DFT results

Hf₆AgAs₂ [P6̄2m] by r2SCAN → Hf 5d orbital occupancy per atom 3.1, mean energy of the filled hafnium 5d states measured from the Fermi level -1.97 eV, Ag 4d orbital occupancy per atom 9.5, mean energy of the filled silver 4d states measured from the Fermi level -6.34 eV, As 4s orbital occupancy per atom 1.5, mean energy of the filled arsenic 4s states measured from the Fermi level -12.04 eV
Y₅Pt₂Au₂ [Cmce] by r2SCAN → Y 4d orbital occupancy per atom 2.0, mean energy of the filled yttrium 4d states measured from the Fermi level -2.43 eV, Pt 5d orbital occupancy per atom 9.0, mean energy of the filled platinum 5d states measured from the Fermi level -3.72 eV, Au 5d orbital occupancy per atom 9.6, mean energy of the filled gold 5d states measured from the Fermi level -5.13 eV
Sr₂Pd₄Zn₃Sn [P4̄m2] by r2SCAN → Pd 4d orbital occupancy per atom 9.6, mean energy of the filled palladium 4d states measured from the Fermi level -3.09 eV, Zn 3d orbital occupancy per atom 10, mean energy of the filled zinc 3d states measured from the Fermi level -7.26 eV, Sn 5s orbital occupancy per atom 1.6, mean energy of the filled tin 5s states measured from the Fermi level -7.51 eV
SrPtS₃ [Pnma] by r2SCAN → Pt 5d orbital occupancy per atom 8.3, occupied Pt 5d band centre relative to the VBM -4.15 eV, S 3p orbital occupancy per atom 4.8, occupied S 3p band centre relative to the VBM -2.86 eV